Calculated properties

## copper (Cu), Be_Cu center, doped with 6.25% beryllium
DFT (r2SCAN) results
mean density of states in a window of roughly ±0.4 eV centred on E_F: 0.288 states/eV per atom

## Nb3B2 [P4/mbm], Mn_Nb center (12-fold site), doped with 2.78% manganese
DFT (r2SCAN) results
mean density of states in a window of roughly ±0.4 eV centred on E_F: 0.299 states/eV per atom

## Ti5Hf2C2N5 [C2/m], neutral V_Ti center (site 2 of 3), 42-site supercell
DFT (PBEsol) results
mean density of states in a window of roughly ±0.4 eV centred on E_F: 0.291 states/eV per atom

## MgAg2Cu [I-4m2], neutral H_i center, 36-site supercell
hybrid DFT (HSE06) results
mean density of states in a window of roughly ±0.4 eV centred on E_F: 0.230 states/eV per atom

## Sc3SnN2 [P63/mmc]
HSEsol results
mean density of states in a window of roughly ±0.4 eV centred on E_F: 0.189 states/eV per atom

## Sc4GeTe3 [Cmmm], I_Te center (site 2 of 2), site fraction 1/12
r2SCAN+SOC results
mean density of states in a window of roughly ±0.4 eV centred on E_F: 0.516 states/eV per atom

## ordered Ni2Ge0.5Si0.5 [P4mm], neutral V_Ni center (5-fold site), 24-site supercell
DFT (r2SCAN) results
mean density of states in a window of roughly ±0.4 eV centred on E_F: 0.307 states/eV per atom

## ordered Zr0.125Ti0.875N [Cmmm], neutral V_Ti center (site 2 of 4), 32-site supercell
r2SCAN+rVV10 results
mean density of states in a window of roughly ±0.4 eV centred on E_F: 0.367 states/eV per atom

## ordered In2.5Ga0.5N2As [Cm], neutral Li_i center, 24-site supercell
r2SCAN+SOC results
mean density of states in a window of roughly ±0.4 eV centred on E_F: 0.091 states/eV per atom

## NaRuBi2O6 [R3], N_O center (3-fold site), site fraction 1/18
hybrid DFT (HSE06) results
mean density of states in a window of roughly ±0.4 eV centred on E_F: 0.212 states/eV per atom

## In9Sn2Bi [P4/mmm], neutral In_Sn center, 24-site supercell
DFT (r2SCAN) results
remark: doubtful: the cells may differ in a second way, such as a distortion that only some of them made, so their differences needn't come from the stated change
mean density of states in a window of roughly ±0.4 eV centred on E_F: 0.465 states/eV per atom

## Ag2RhCl6 [R-3], neutral Rh vacancy, 36-atom cell
DFT (LDA) results
mean density of states in a window of roughly ±0.4 eV centred on E_F: 0.729 states/eV per atom

## Co5RuNi6Cu3 [P31m]
hybrid DFT (HSE06) results
mean density of states in a window of roughly ±0.4 eV centred on E_F: 0.305 states/eV per atom
spin polarization around the Fermi energy: -27.39 %
maximum site-projected spin moment: 2.155 μ_B

## Sr2PdZn5 [P21/m], Cu_Zn center (3-fold site), site fraction 1/20
DFT (r2SCAN) results
mean density of states in a window of roughly ±0.4 eV centred on E_F: 0.440 states/eV per atom

## V6BC3 [C2/m]
DFT (r2SCAN) results
mean density of states in a window of roughly ±0.4 eV centred on E_F: 0.457 states/eV per atom
energy of mixing ΔE_mix (reference states: V3C2 and V3B2, both in space group Cmcm): 47.74 meV per atom

## W2TiMoTe8 [P3m1], Cr_W center (site 1 of 2), site fraction 1/6
BEEF-vdW results
mean density of states in a window of roughly ±0.4 eV centred on E_F: 0.293 states/eV per atom
spin polarization around the Fermi energy: -6.27 %
net spin magnetic moment per cell: 0.107 μ_B
maximum site-projected spin moment: 1.310 μ_B

## V6WGe [Pm-3]
r2SCAN+SOC results
mean density of states in a window of roughly ±0.4 eV centred on E_F: 0.861 states/eV per atom

## MgLa2Pt3Zn4 [P-4m2]
DFT (PBEsol) results
mean density of states in a window of roughly ±0.4 eV centred on E_F: 0.514 states/eV per atom

## 2H-tantalum disulfide, Gd_Ta center, doped with 25% gadolinium
rVV10 results
mean density of states in a window of roughly ±0.4 eV centred on E_F: 0.735 states/eV per atom
spin polarization around the Fermi energy: 10.68 %
net spin magnetic moment per cell: 5.99 μ_B
maximum site-projected spin moment: 6.862 μ_B

## Ni3Cu [Cmmm], neutral V_Ni center (next to 4 Cu and 8 Ni), 32-site supercell
SOGGA results
mean density of states in a window of roughly ±0.4 eV centred on E_F: 1.487 states/eV per atom
spin polarization around the Fermi energy: -45.79 %
net spin magnetic moment per cell: 10.88 μ_B
maximum site-projected spin moment: 0.548 μ_B

## La3AgAl3Ge2 [P31m], neutral Ge_i center, 27-site supercell
DFT (LDA) results
mean density of states in a window of roughly ±0.4 eV centred on E_F: 0.414 states/eV per atom

## Fe3Ir [Fm-3m], neutral Fe vacancy (next to 8 Fe), 32-atom cell
mBEEF results
mean density of states in a window of roughly ±0.4 eV centred on E_F: 0.603 states/eV per atom
spin polarization around the Fermi energy: -25.07 %
net spin magnetic moment per cell: 74.03 μ_B
maximum site-projected spin moment: 3.109 μ_B

## Hf6CN [P-31c]
DFT (PBEsol) results
mean density of states in a window of roughly ±0.4 eV centred on E_F: 0.742 states/eV per atom

## TiNiCu4Al2 [Pmmm], neutral Ni-on-Ti antisite, 32-atom cell
DFT (PBEsol) results
mean density of states in a window of roughly ±0.4 eV centred on E_F: 0.541 states/eV per atom

## ordered Ta0.25Nb0.75W [Pmmm]
DFT (r2SCAN) results
mean density of states in a window of roughly ±0.4 eV centred on E_F: 0.721 states/eV per atom

## Fe5Si3 [P63/mcm], In substituting for Fe (15-fold site), 1 in 20
DFT (PBEsol) results
mean density of states in a window of roughly ±0.4 eV centred on E_F: 0.864 states/eV per atom
spin polarization around the Fermi energy: -32.59 %
maximum site-projected spin moment: 1.813 μ_B

## NiAs-type titanium monoselenide, Zn_Ti center, site fraction 1/18
HISS results
mean density of states in a window of roughly ±0.4 eV centred on E_F: 0.451 states/eV per atom

## Ta2NbC3 [Cmcm]
DFT (r2SCAN) results
mean density of states in a window of roughly ±0.4 eV centred on E_F: 0.303 states/eV per atom

## Pt2 Sn3 [P6_3/mmc, #194], Re substitutional on Sn (6-fold site), 16.7% Re-doped
DFT (PBEsol) results
mean density of states in a window of roughly ±0.4 eV centred on E_F: 0.413 states/eV per atom
spin polarization around the Fermi energy: 9.49 %
net spin magnetic moment per cell: 1.534 μ_B
maximum site-projected spin moment: 1.336 μ_B

## pyrite-type palladium diselenide, Al_Pd center, site fraction 1/8
DFT (LDA) results
mean density of states in a window of roughly ±0.4 eV centred on E_F: 0.570 states/eV per atom

## MgLaGa2Al [I-4m2], neutral Al_Mg center, 25-site supercell
hybrid DFT (HSE06) results
mean density of states in a window of roughly ±0.4 eV centred on E_F: 0.373 states/eV per atom

## Hf3GaN2 [P63/mmc]
DFT (r2SCAN) results
mean density of states in a window of roughly ±0.4 eV centred on E_F: 0.346 states/eV per atom